r²SCAN+rVV10 predicts that monoclinic KBe2F5 in C2 has a calculated minimum vertical gap between the valence and conduction bands of 8.43 eV.